r2SCAN meta-GGA gives a Si vacancy near the interface of nitrided SiO2 on Si0.75Ge0.25(110) strained to Si (2.7 Å into the Si0.75Ge0.25 from interface 1, at a site bonded to 2 Ge + 2 Si) (remark: one site in one model; one charge is only metastable; the same calculation in HSE06 missed its lab check) an ε(-1/-2) − E_VBM, Si0.75Ge0.25 of 0.66 eV.
r2SCAN meta-GGA predicts that Co on Si's site near the interface of pseudomorphic Si0.75Ge0.25 on Si(001) (2.1 Å into the Si0.75Ge0.25 from interface 1, at a site bonded to 4 Si) (remark: one site in one model) has an ε(0/-1) − E_VBM, Si0.75Ge0.25 of 0.26 eV.
r2SCAN meta-GGA predicts that interstitial hydrogen close to the interface of a HfO2/SiO2 bilayer on (001)-oriented Si0.75Ge0.25 biaxially strained to the Si lattice constant (0.1 Å into the Si0.75Ge0.25 from interface 1, the upper (001) face of Si0.75Ge0.25 against SiO2, bonded to 1 Ge + 1 Si at charge +1, bonded to 1 Si at charge -1) (remark: one site in one model; the same calculation in HSE06 missed its lab check) has an ε(+1/0) − E_VBM, Si0.75Ge0.25 of 0.25 eV and an ε(0/-1) − E_VBM, Si0.75Ge0.25 of 0.47 eV.